DFT results

Crystal  Symmetry  System  Method  Remark  Result
monoclinic hafnium oxide  -  complex of a F dopant on an O site and a Sn dopant on a Hf site, charge 0, spin 1/2, on the O site with 3 Hf at a mean 2.08 Å, about C1 symmetry, nucleus: O with 3 Hf at 2.12 to 2.22 Å and 1 Sn at 2.32 Å, 2.32 Å from the atom with the most spin  PBEsol on HSE06 geometries  this charge is never the stable one  ¹⁷O isotropic hyperfine coupling constant -40.4 MHz; uniaxial hyperfine constant b of the oxygen-17 nucleus (A∥ = a + 2b) -8.11 MHz; ¹⁷O quadrupole coupling constant -0.93 MHz; spin density integrated over the atom's Voronoi cell 0.066 electrons
α-Al2O3  R-3c  Ge on Al's site next to Zr on Al's site, charge +1, spin 1/2, about C3 symmetry, nucleus: O with 4 Al at 1.86 to 1.98 Å, 4.89 Å from the atom with the most spin, mean of 3 alike  HSE  this charge is never the stable one  ¹⁷O isotropic hyperfine coupling constant -3.44 MHz; uniaxial hyperfine constant b of the oxygen-17 nucleus (A∥ = a + 2b) -0.87 MHz; ¹⁷O quadrupole coupling constant 2.90 MHz; EFG asymmetry parameter η 0.41; spin density integrated over the atom's Voronoi cell 0.005 electrons; atomic p spin population ρp (PAW sphere) 0.004 electrons